SnV₄Te₈ (space group F-43m) was studied in SevenNet-l3i5 (machine-learned potential), where its longitudinal wave velocity of the polycrystalline aggregate equals 2.742 km/s, its aggregate shear-wave velocity V_S equals 1.178 km/s and its Debye temperature derived from elastic moduli equals 130.0 K.
Ag₂Pd₄Sr₃Ba (space group C2) was studied in DFT (PBEsol), where its longitudinal wave velocity of the polycrystalline aggregate equals 3.562 km/s, its aggregate shear-wave velocity V_S equals 1.785 km/s and its Debye temperature derived from elastic moduli equals 206.4 K.
Within PET-OMat-S (machine-learned potential), SrKP (space group F-43m) is found to have a longitudinal wave velocity of the polycrystalline aggregate of 4.161 km/s, an aggregate shear-wave velocity V_S of 2.130 km/s and a Debye temperature derived from elastic moduli of 218.7 K.
Within GFN1-xTB (tight binding), Sn₆SiGe₅ (space group Cm) is found to have a longitudinal wave velocity of the polycrystalline aggregate of 4.269 km/s, an aggregate shear-wave velocity V_S of 2.100 km/s and a Debye temperature derived from elastic moduli of 231.3 K.